| formula | symmetry | case | functional | result |
|---|---|---|---|---|
| InSe | I4/mmm | holes | HSE06 + SOC | Seebeck coefficient at 900 K and a carrier concentration of 1e+18 cm⁻³ -39 uV/K; Seebeck coefficient at 900 K and a carrier concentration of 1e+19 cm⁻³ -8 uV/K; Seebeck coefficient at 900 K and a carrier concentration of 1e+20 cm⁻³ 156 uV/K; Seebeck coefficient at 900 K and a carrier concentration of 1e+21 cm⁻³ 101 uV/K |
| BaAu2SiS4 | I222 | at 300 K | r2SCAN+rVV10 | κ<sub>L</sub> ∥ a (within one 100 nm grain) 2.1 W/mK; intragranular κ<sub>lat</sub> along the b axis (grain size 100 nm) 0.56 W/mK; lattice thermal conductivity κ<sub>L</sub> of an individual 100 nm crystallite along the c axis 1.0 W/mK |